Computed values

When CrNi6As (Fm-3m) is calculated with DFT (PBE), the magnetic moment per atom is 0.33 μ_B/atom.
When Cs2ReF6 (P-3m1) is calculated with r2SCAN+rVV10, the magnetic moment per atom is 0.00 μ_B/atom.
When rhombohedral HgPtF6 (R-3, No. 148) is calculated with DFT (PBE), the magnetic moment per atom is 0.00 μ_B/atom.
We ran DFT (PBE) on Sr3Ca2N10 (C2/m) and found that its magnetic moment per atom is 0.00 μ_B/atom.
We ran DFT (r2SCAN) on tetragonal Cs2KAuF6 (P4/m, No. 83) and found that its magnetic moment per atom is 0.00 μ_B/atom.
We ran DFT (PBE) on rhombohedral ScZnAl (R-3m, No. 166) and found that its magnetic moment per atom is 0.00 μ_B/atom.
We ran r2SCAN+U+rVV10 on monoclinic Tl2NiMnBr6 (P2_1/c, No. 14) and found that its magnetic moment per atom is 0.30 μ_B/atom.
We ran DFT (r2SCAN) on stannite-type CuMn2InSe4 (I-42m) and found that its magnetic moment per atom is 0.00 μ_B/atom.
When orthorhombic GdRhAl (Pnma, No. 62) is calculated with DFT (r2SCAN) (remark: the magnetic order is undecided), the magnetic moment per atom is 0.00 μ_B/atom.
When hexagonal Ti3TaSn2B4 (P-6m2, No. 187) is calculated with DFT (PBE), the magnetic moment per atom is 0.00 μ_B/atom.
When rhombohedral CrMoO3F3 (R3, No. 146) is calculated with r2SCAN+U, the magnetic moment per atom is 0.00 μ_B/atom.
When Ta4WPt2Ge (I4/mcm) is calculated with DFT (r2SCAN), the magnetic moment per atom is 0.00 μ_B/atom.
When cubic CsFeO2 (Fd-3m, No. 227) is calculated with DFT (r2SCAN), the magnetic moment per atom is 0.00 μ_B/atom.
When orthorhombic EuNi2P4 (Fddd, No. 70) is calculated with r2SCAN+rVV10 (remark: the magnetic order is undecided), the magnetic moment per atom is 0.00 μ_B/atom.
When cubic Ba2CrWO6 (Fm-3m, No. 225) is calculated with DFT (r2SCAN), the magnetic moment per atom is 0.20 μ_B/atom.
We ran r2SCAN+D4 on AgHg2Xe2I5 (Cm) and found that its magnetic moment per atom is 0.00 μ_B/atom.